DFT results

RbKSn2O3 (rubidium potassium tin oxide) in R-3m, (0001) slab / r2SCAN meta-GGA / surface energy 0.3 J/m²
BiRuS (bismuth ruthenium sulfide) in P2_1/c / G0W0 from r²SCAN (with r²SCAN's spin-orbit coupling added) / calculated least direct gap by G0W0 with spin-orbit coupling 0.66 eV / calculated excess of the least direct gap over the band gap by G0W0 with spin-orbit coupling 0.02 eV
ZrTe3O8 in Ia-3 / r2SCAN meta-GGA / hole self-trapping energy 0.86 eV / depth of the self-trapped hole's level 2.15 eV
Sm2Pt2In in P4/mbm, (201) surface / r2SCAN meta-GGA (remark: on (201), nearest to Pt and Sm) / energy of CH4's fragments side by side in r2SCAN 0.47 eV
Ni18SiSb17(10-10) in P-62m / PET-MAD, on structures that it relaxed and DFT didn't (remark: on (10−10), next to Ni) / barrier to splitting adsorbed H2 by a learned potential, which relaxed the structures 0.11 eV / transition-state energy for splitting H2 by a learned potential, which relaxed the structures -0.15 eV / energy of H2's fragments side by side by a learned potential, which relaxed the structures -0.95 eV
Ag2HgGeTe3Se in Cm, neutral vacant Ag site (Va(Ag)), under silver-rich conditions / r²SCAN+rVV10 / formation energy 0.2 eV
Pt5Ag4B (platinum silver boride) in Cm / r2SCAN meta-GGA / density 15.45 g/cm³ / cohesive energy 4.72 eV/atom / states at Fermi level 0.335 per eV per atom
Ge(SeO3)2 in Pa-3, As on the Se site (As(Se)) / the study of a defect (r²SCAN+rVV10, against HSE06's band edges, with one trapped carrier's self-interaction removed) / dopant's formation energy in mid-gap 0.88 eV